ITO glass (In:Sn = 63:37) | r2SCAN+rVV10 (remark: a learned potential made the glass; this method failed its lab check; its conductivities tend to be low) | k_AF (T = 100 K): 0.441 W/(m·K) | k_AF (T = 150 K): 0.582 W/(m·K) | k_AF (T = 200 K): 0.681 W/(m·K) | k_AF (T = 250 K): 0.749 W/(m·K) | k_AF (T = 400 K): 0.854 W/(m·K) | k_AF (T = 500 K): 0.885 W/(m·K)
titanium germanium lead oxide glass (Ge/(Ti+Ge+Pb) = 0.15, Pb/(Ti+Ge+Pb) = 0.1) | r2SCAN (remark: a learned potential made the glass) | static dielectric constant: 25.085
amorphous Al68Si32 oxide | r2SCAN+rVV10 (remark: a learned potential made the glass) | amorphous limit of thermal conductivity (Cahill–Pohl) at 300 K: 1.3 W/(m·K) | high-temperature minimum thermal conductivity (Cahill model): 1.6 W/(m·K) | longitudinal sound velocity: 7.21 km/s | shear-wave velocity V_S: 4.03 km/s
silicon yttrium aluminum oxide glass (Y/(Si+Y+Al) = 0.29, Al/(Si+Y+Al) = 0.11) | r2SCAN (remark: a learned potential made the glass) | static dielectric constant: 9.228
Y-La-O glass (cation ratio Y:La = 52:48) | r2SCAN with HSE06's shift (remark: a learned potential made the glass) | calculated Tauc optical gap: 5.067 eV | refractive index (633 nm): 2.038
Te-Sb-As-Ge glass (23 at.% Sb, 7 at.% As and 7 at.% Ge, balance Te) | r2SCAN+rVV10 (remark: a learned potential made the glass; this method failed its lab check; its conductivities tend to be low) | k_AF (T = 300 K): 0.150 W/(m·K) | thermal diffusivity κ/(ρc) at 300 K: 0.127 mm²/s
Sc2O3 glass, Cl interstitial (Cl_i), mean across sites | HSE06 (remark: this method missed its lab check; a learned potential made the glass; only 3 of 6 sites gave a value) | unrelaxed charge transition level from E_VBM, +1 → 0 in the +1 geometry: 5.12 eV | vertical CTL (+1 → 0) depth from the CBM: 0.38 eV
zinc tin gallium oxide glass (Sn/(Zn+Sn+Ga) = 0.38, Ga/(Zn+Sn+Ga) = 0.09) | r2SCAN+rVV10 (remark: a learned potential made the glass) | mass density (ρ): 6.074 g/cm^3 | E-modulus: 109.850 GPa | mean coordination of the cations: 4.988 | bond length (mean): 2.021 Å | energy of formation from the elements: -1.700 eV per atom